Crystal  Space group  Case  Theory  Remark  ΔEf [eV]
In4Ga4As3Sb5  P1  neutral Ga vacancy (site 2 of 4), 32-atom cell, from the pure elements  SG4  doubtful: it includes the strain energy of another functional's geometry  2.26
NbMn2  P63/mmc  neutral Nb vacancy, 36-atom cell, Nb-rich  OFR2  doubtful: it includes the strain energy of another functional's geometry  3.20
MgIrP (magnesium iridium phosphide)  Pnma  neutral phosphorus on the magnesium site, 24-atom supercell, referenced to the pure elements  PET-OMat-S (machine-learned potential)  -  1.94
Mg3Pt12Ge (magnesium platinum germanide)  P4/mmm  neutral platinum on the magnesium site (site 1 of 2), 32-atom supercell, referenced to the pure elements  DFT-HSE06  doubtful: it includes the strain energy of another functional's geometry  2.66